Calculated properties

Ca2GaSn4 in I4/mmm / DFT-r2SCAN / orbital-resolved DOS at EF for Ca 3d (eV⁻¹ per Ca atom) 0.36 / orbital-resolved DOS at EF for Ga 4s (eV⁻¹ per Ga atom) 0.23 / orbital-resolved DOS at EF for Ga 4p (eV⁻¹ per Ga atom) 0.097 / orbital-resolved DOS at EF for Sn 5s (eV⁻¹ per Sn atom) 0.045 / orbital-resolved DOS at EF for Sn 5p (eV⁻¹ per Sn atom) 0.56
MoOCl3 in P21/c / DFT-HSE06 / size of the largest magnetic moment inside any molybdenum atomic sphere 0.38 Bohr magnetons
Y2CoGaC in P4/mmm / DFT-r2SCAN / Drude plasma energy ħΩ_p 2.81 eV / √⟨v_F²⟩ 3.24 ×10⁵ m/s / electrical resistivity times electron MFP 22.3 ×10⁻¹⁶ Ω m² / minimum plasma energy ħω_p 2.52 eV / largest intraband plasma frequency 2.95 eV / ρ × λ (best axis) 20.1 ×10⁻¹⁶ Ω m²
tetragonal In4ZrSc5 in P4/mmm, no. 123 / DFT-r2SCAN / real relative permittivity (n² − k²) at 633 nm 3.2 / imaginary part of the dielectric function at 633 nm 16
tetragonal Ni2EuSb2 in I4/mmm, no. 139 / DFT-r2SCAN / Eu 5d PDOS per atom integrated over occupied states 1.8 / Eu 4f PDOS per atom integrated over occupied states 6.8 / band center ε_4f − EF of occupied Eu states -0.37 eV / Ni 3d PDOS per atom integrated over occupied states 9.0 / band center ε_3d − EF of occupied Ni states -1.84 eV / Sb 5s PDOS per atom integrated over occupied states 1.5
Y3MgC in Pm-3m / DFT-r2SCAN / reflectance dip wavelength 440 nm / reflectance at the dip 48 %
tetragonal CuYSi in I41md, no. 109 / DFT-r2SCAN / ε2 at 0.5 eV excluding the intraband (Drude) term 24 / ε2 at 0.75 eV excluding the intraband (Drude) term 21 / ε2 at 1 eV excluding the intraband (Drude) term 37 / ε2 at 1.25 eV excluding the intraband (Drude) term 34 / ε2 at 1.5 eV excluding the intraband (Drude) term 20 / ε2 at 2 eV excluding the intraband (Drude) term 7.0
Cs2LiAmCl6 in Fm-3m / r2SCAN+rVV10 shifted to the HSE06 gap / photon energy at which the direct absorption coefficient reaches 10 μm⁻¹ 6.68 eV / α_direct at λ = 589 nm 0.00 per μm / ideal solar cell efficiency η (thickness L = 0.5 μm, direct absorption) 2.2 %